DFT results

1. SiO₂(101) (α-cristobalite, single SiOH: 4.9 nm⁻²), Cl atom (in Cl2HOZr; bonded to Zr; one of 2 alike) of the adsorbed product of the step O-ZrCl3* + H2O → O-ZrCl2(OH)* + HCl (earlier: ZrCl4 binds at O-H and loses Cl as HCl), 0.61 nm⁻² coverage: HSE06 ΔSCF on r2SCAN+rVV10 geometries (remark: not checked against measurements; the product may have lower forms) core-level Cl 2p3/2 binding-energy shift (relative to Cl bonded to Zr in gaseous ZrCl4) -1.81 eV
2. In/Ta-codoped Hf₀.₅Zr₀.₅O₂ in the antipolar Pbca phase, 12.5 cation% In and 12.5 cation% Ta, relaxed lattice parameters and positions (zero stress), one Hf₁₂Zr₁₂In₄Ta₄O₆₄ SQS, no configurational averaging: r²SCAN (remark: not checked against measurements) shortest edge of the pseudocubic cell 5.015 Å, middle edge of the pseudocubic cell 5.077 Å, longest edge of the pseudocubic cell 5.237 Å
3. CH2 adsorbed on bare Si(100), with buckled dimers (p(2×2)), coverage 0.85 per nm², intact: r2SCAN+rVV10 shortest bond from adsorbate C to surface Si 1.90 Å, largest change in C-H bond length on adsorption 0.011 Å
4. gas-phase reaction AgCl(PMe3) → AgCl + PMe3: a collision-limit estimate on ωB97M-V//PBE0-D3(BJ) (remark: not checked against measurements) log10 of an upper bound on the high-pressure rate constant in s⁻¹ (200 °C) -0.9, log10 of an upper bound on the high-pressure rate constant in s⁻¹ (300 °C) 2.3, log10 of an upper bound on the high-pressure rate constant in s⁻¹ (400 °C) 4.6
5. the reaction RuCl2(CO)3(g) + 3/2 O2(g) → Ru(s) + 3 CO2(g) + Cl2(g): CCSD(T) with measured sublimation enthalpies reaction enthalpy at 298 K -5.83 eV
6. bare W(110) versus amorphous SiO2 with 4.1 OH per nm², initial uptake of methoxo(methyl)bis(methylcyclopentadienyl)hafnium after the inhibitor acetylacetone (enol) (100 Pa; a layer with a one-molecule gap in each cell wherever it stays), precursor at 10 Pa: transition-state theory on r2SCAN+rVV10 (no better than guessing on published processes) (remark: this method missed its lab check on sticking probabilities; first steps on ideal surfaces, not a film's selectivity; one patch of a glass that a learned potential made; the reference surface relaxed to a lower form; the slab has a lower form; this approach missed its lab check on selectivity; uptake on W(110) may be too low) log10 of the uptake rate on W(110) over that on SiO2 (150 °C) 0.1
7. the reaction NH3* + Cl* → NH2* + HCl* on Mo(110) precovered with 5.3 Cl per nm², 1.12 nm² cell: RPBE//rev-vdW-DF2 (remark: the layer rearranges into a higher form than its reference, and a lower one may exist; a lower minimum lies just before the saddle) activation barrier from the separately adsorbed reactants 1.47 eV
8. amorphous Al2O3 with 7.2 OH per nm², reaction OH* + CF3C2H4SH → C3H4F3S* + H2O, 1.11 nm² cell, gas at 10 Pa: transition-state theory on r2SCAN+rVV10 (remark: not checked against measurements; one patch of a glass that a learned potential made; the slab has a lower form) Arrhenius activation energy of desorption of the gaseous product (250 °C) 0.83 eV, log10 of the prefactor of desorption of the gaseous product in s⁻¹ (250 °C) 15.6, log10 of the rate constant of desorption of the gaseous product in s⁻¹ (250 °C) 7.6
9. IGZO (space group R3m), point defect Rh_Ga: DD-RSH-CAM distance from the Rh atom to its nearest neighbour, O (charge +2) 1.84 Å, displacement of the Rh atom from the lattice site (charge +2) 0.01 Å, distance from the Rh atom to its nearest neighbour, O (charge +1) 1.91 Å, displacement of the Rh atom from the lattice site (charge +1) 0.07 Å, distance from the Rh atom to its nearest neighbour, O (charge 0) 1.97 Å, displacement of the Rh atom from the lattice site (charge 0) 0.03 Å
10. copper (space group Fm3̄m), unsupported nanowire of diameter 0.61 nm with its axis along [100], made, 9 atoms/cell: PBEsol on rescaled r2SCAN geometries (remark: this method missed its lab check on elements' work functions) work function 4.38 eV
11. an O vacancy near the interface of amorphous HfO2 on amorphous Al2O3, 3.0 Å into the amorphous HfO2 from interface 2, at a site bonded to 2 Hf: TASK (remark: one site in one model; a lower structure may be missing; the same calculation in HSE06 missed its lab check) effective correlation energy U (charge +1) 0.43 eV
12. amorphous In-Ga-Zn-O (In:Ga:Zn = 1:1:4), O atom (bonded to 2 In, 1 Ga and 1 Zn; 3.94 Å from the defect) at interstitial H (charge -1; as a hydroxyl; nearest metals Zn at 2.4 Å, Zn at 2.4 Å, Ga at 3.1 Å, In at 3.4 Å and Ga at 3.4 Å): LAK on r2SCAN geometries (remark: such values missed their lab check; a learned potential made the glass; metals trap two of the electrons, and in HSE06 such forms are almost never as stable as charge +1; the sign means little, as η is near 1) quadrupole coupling C_Q of ¹⁷O 2.46 MHz
13. Y-doped rutile TiO₂ with 2 Y replacing Ti and 1 O vacancy per 8 formula units, lowest arrangement found, (110) film clamped to the lattice of SnO2, space group Imm2, the ideal rutile cell's axes a ≤ b: GGA-PBEsol (remark: not checked against measurements; for one orientation of the dopants; undoped rutile TiO2 comes out much too soft; includes local shifts around the defects) mean polar displacement of Ti along a 0.082 Å, mean polar displacement of Ti along b 0.082 Å, mean polar displacement of Ti along c 0.000 Å, ionic polarization from formal charges 11.6 μC/cm²
14. baddeleyite-type hafnium dioxide, point defect As_Hf, charge 0, spin 1/2, about C1 symmetry, nucleus: O with 3 Hf at 2.09 to 2.20 Å and 1 As at 2.40 Å, 2.4 Å from the atom with the most spin: HSE (remark: this charge is never the stable one) principal ¹⁷O hyperfine value (smallest in size) -17.9 MHz, principal ¹⁷O hyperfine value (middle in size) -17.9 MHz, principal ¹⁷O hyperfine value (largest in size) -47.3 MHz, core-polarization part of the isotropic ¹⁷O hyperfine coupling 7.72 MHz
15. an isolated pair of neutral N and Ba atoms, lowest electronic state found, relative to the separate atoms: scalar-relativistic Hartree-Fock (remark: not checked against measurements) interaction energy (1.8 Å apart) 1.319 eV
16. first transition state in the aqueous cleavage of the Si-N bond of Si(NHSiH3)2(OH)-NHSiH3 (a cluster model of silicon nitride) by water (helped by H2PO4⁻), 3 further explicit waters, etchant at 1 mol/L, associative path; at this point: Si-O forms: B3LYP-D4/C-PCM Si-N distance (bond to the leaving group) 1.825 Å, magnitude of the imaginary frequency 84 cm-1, Si-O distance (forming bond) 2.462 Å, angle between the forming bond and the bond to the leaving group 79 degrees
17. gaseous Fe(CO)4: ωB97M-V//PBE0-D3(BJ) (remark: a ground state's spin is unsure) energy of the singlet relative to the triplet 43.4 kJ/mol
18. hafnium zirconate (space group Pc), point defect C_O, ferroelectric orthorhombic phase with alternating (001) planes of Hf and Zr, q = +1, S = 1/2, at the O site neighboring 2 Hf and 2 Zr at 2.19 Å on average, near-C1 symmetry: PBEsol on HSE06 geometries (remark: this charge is never the stable one) net spin on all the C atoms 0.58 electrons, net spin on all the Hf atoms 0.11 electrons, net spin on all the O atoms 0.29 electrons, net spin on all the Zr atoms 0.02 electrons
19. an extra Mg atom in amorphous Al2O3, charge 0, mean over cells' lowest sites: r²SCAN (remark: not checked against measurements; a learned potential made the glass; charge or spin leaves the guest in some cells) solution energy (against bulk Mg) 0.57 eV, solution energy (against a free Mg atom) -1.14 eV
20. amorphous In-Ga-Zn-O (In:Ga:Zn = 2:1:2), O atom (bonded to 2 In and 2 Zn at 1.97 to 2.29 Å), pristine, quenched model 4: HSE06 on r2SCAN geometries (remark: such values missed their lab check; a learned potential made the glass) quadrupole coupling C_Q of ¹⁷O 2.64 MHz
21. gas-phase dissociative ionization e⁻ + IrCp(CO)(NH3) → Ir(CO)(NH3) + Cp⁺ + 2 e⁻: PBE0-D3(BJ)//ωB97X-D3(BJ) (remark: not checked against measurements) thermochemical threshold energy at 0 K 11.19 eV
22. single Sn atom on freestanding 1H-WS₂ monolayer with two adjacent S vacancies in the top S layer, at the site where it settles coming from above: r2SCAN+rVV10 Bader charge of Sn 0.45 e, Hirshfeld moment of Sn 0.35 μB, net spin moment 2 μB, shortest Sn-W distance 2.94 Å
23. SiCl₄ on clean GaP(110), intact molecule, surface coverage 0.80 nm^-2: HSE06-D3//r2SCAN+rVV10 (remark: the same calculation in r2SCAN+rVV10 missed its lab check; at best metastable, as a reacted form is lower in r2SCAN+rVV10) adsorption energy (negative if bound) -0.69 eV
24. aqueous-phase Si–H bond breaking induced by HF₂⁻ in the SiH(GeH₃)F–H cluster representing SiGe, microsolvated by 3 extra waters, 1 mol/L etchant, associative route: LC-ωPBE-D3(BJ)/SMD//B3LYP-D4 (remark: this method missed its lab check; the change with temperature is unreliable) log10 of the Eyring rate per bond in s⁻¹ (80 °C, 1 mol/L of etchant) 2.0
25. HCOO* on F-precovered Rh(111), 11.9 F nm⁻², A = 1.01 nm²: rev-vdW-DF2 shortest bond from adsorbate O to surface Rh 2.03 Å, O-C bond length within the adsorbate 1.27 Å, C-H bond length within the adsorbate 1.10 Å
26. amorphous In-Ga-Zn oxide (In:Ga:Zn = 5:1:6), H atom (of a hydroxyl; nearest O at 0.992 and 1.71 Å; its O has Zn at 2.07 Å (which has 4 O), Zn at 2.11 Å (4 O), In at 2.23 Å (5 O)) at interstitial H (charge -1; as a hydroxyl; nearest metals Zn at 2.1 Å, In at 2.4 Å, Zn at 2.5 Å, Zn at 2.6 Å and Zn at 2.9 Å): HSE06 on r2SCAN geometries (remark: such values missed their lab check, which had only other elements; a learned potential made the glass; the structure isn't a minimum in HSE06; it may ionize in a larger cell; metals trap two of the electrons, and in HSE06 such forms are almost never as stable as charge +1; includes a lasting rearrangement of the glass) quadrupole coupling C_Q of ²H 0.211 MHz, field-gradient asymmetry η 0.07
27. Ta4 cluster adsorbed on clean GaN(101̄0), most stable structure located, not reacted with the substrate: rev-vdW-DF2 (remark: the same calculation in r2SCAN+rVV10 missed its lab check; rests on an intact structure that is metastable against reacting with the surface; the flat form isn't level) binding energy per atom against isolated adatoms (positive if bound) 0.26 eV, energy to detach one atom as an isolated adatom 1.09 eV, energy per atom relative to the bulk metal 1.72 eV, binding energy per atom against free atoms (positive if bound) 6.54 eV, energy to split into adsorbed clusters of 2 and 2 atoms 2.53 eV
28. titanium disilicide (space group Fddd), point defect Ru_Si, lattice parameters ordered a < b < c: RPBE (remark: not checked against measurements) formation energy relative to that of Ru's most stable site (extreme Ti-rich limit, where a native defect costs no energy) 0.03 eV, formation energy relative to that of Ru's most stable site (extreme Si-rich limit, where a native defect costs no energy) 5.07 eV, formation energy relative to that of Ru's most stable site (chemical potentials midway between their two extremes) 2.55 eV
29. elementary step SiH₂I₂* → SiHI₂* + H* on the Si-terminated (111) surface of CoSi₂ at a preadsorbed Si coverage of 16.1 nm⁻², A = 1.12 nm²: r2SCAN+rVV10//rev-vdW-DF2 (remark: the same calculation in rev-vdW-DF2 missed its lab check on clean surfaces' barriers; the clean surface's value is doubtful; it binds differently on the clean surface) energy of the transition state less that on the clean surface, both relative to the gas 0.20 eV
30. free pair of neutral sodium and iron atoms, lowest-energy spin-unrestricted solution found: scalar-relativistic r2SCAN expectation value of S² (1 Å apart) 0.80, expectation value of S² (1.1 Å apart) 0.78, expectation value of S² (1.2 Å apart) 0.77, expectation value of S² (1.3 Å apart) 0.79, expectation value of S² (1.4 Å apart) 3.87, expectation value of S² (1.5 Å apart) 3.89
31. pristine cobalt (0001) substrate, C atom (in C2H5; bonded to 3 H and C) of reacted GaEt3 (split into C4H10Ga (on Co) and C2H5 (on Co)), 1.19 nm⁻² coverage: PBEsol ΔSCF on r2SCAN+rVV10 geometries (remark: its lab check passed, but had no case like this; other products may be lower) core-level C 1s binding energy (from the Fermi level, calibrated to one measured line) 284.38 eV
32. bare TiN(100), reaction Hf(NMe2)4 → C8H23HfN4* + H* (by C-H scission, on the surface's metal atoms; Hf(NMe2)4 = tetrakis(dimethylamido)hafnium) at a full inhibitor layer of butylphosphonic acid (bound by BuPO3H2 → PC4H10O3* + ½ H2; 5.6 per nm²), 1.78 nm² cell, gas at 10 Pa: transition-state theory on r2SCAN+rVV10 (remark: not checked against measurements; a surface atom is drawn up, over an unknown barrier; from a constrained structure, not a true saddle; its electronic state is in doubt; the final products' energy is unknown; with estimated vibrations) log10 of the net rate per site in s⁻¹, ignoring competing reactions (150 °C) -111.6, log10 of the net rate per site in s⁻¹, ignoring competing reactions (250 °C) -91.7, log10 of the net rate per site in s⁻¹, ignoring competing reactions (350 °C) -78.2